Simulation summary

| formula | system | theory | remark | A_iso(¹⁷O) [MHz] | ¹⁷O HFC tensor principal value of least magnitude [MHz] | ¹⁷O hyperfine coupling A_yy (intermediate-magnitude principal value) [MHz] | largest-magnitude ¹⁷O A-tensor principal component [MHz] |
|---|---|---|---|---|---|---|---|
| amorphous InGaZnO4 of low density (4.75 g/cm³) | O atom (neighbours Ga at 1.91 Å (which has 3 O), Zn at 2.09 Å (3 O), In at 2.17 Å (5 O), In at 2.44 Å (6 O); 2.62 Å from the defect) at an O vacancy holding one H (charge 0; as H on metal; the missing O was bonded to 2 Ga and 1 Zn; nearest metals Zn at 1.7 Å, Ga at 1.7 Å, Ga at 2.7 Å, Ga at 3.6 Å and In at 3.8 Å) | LAK on r2SCAN geometries | not checked against measurements; a learned potential made the glass; it may ionize in a larger cell; this form is never the stable one in HSE06 | -88.0 | -76.0 | -77.0 | -110 |